First-principles data

* CoNi2Cu3Sn2 (Pm): GGA-PBEsol a-axis lattice constant 4.699 Å, cell parameter along the b axis 4.239 Å, unit-cell edge length c 5.208 Å, mass density 9.675 g/cm³, average nearest-neighbour interatomic distance 2.566 Å, lattice parameter β (conventional cell) 90.72 °
* Ca<sub>3</sub>F<sub>8</sub>Zn (Cmmm), -3.6% biaxial strain in the (100) plane: GGA-PBEsol a-axis lattice constant 7.252 Å, cell parameter along the b axis 6.901 Å, unit-cell edge length c 6.633 Å, mass density 3.378 g/cm³, average nearest-neighbour interatomic distance 2.092 Å, shortest Ca–neighbor distance in the first coordination shell 2.157 Å
* Ta3NbRu4 (I4/mmm), +1.2% uniaxial strain along [001]: GGA-PBE a-axis lattice constant 4.315 Å, unit-cell edge length c 13.85 Å, mass density 13.40 g/cm³, average nearest-neighbour interatomic distance 2.731 Å, shortest Ru–neighbor distance in the first coordination shell 2.696 Å, largest Ru–ligand distance in the first coordination shell 3.240 Å
* AlGd<sub>2</sub>Ho<sub>4</sub>Ni<sub>2</sub> (Immm): PBE+U a-axis lattice constant 9.224 Å, cell parameter along the b axis 9.619 Å, unit-cell edge length c 10.05 Å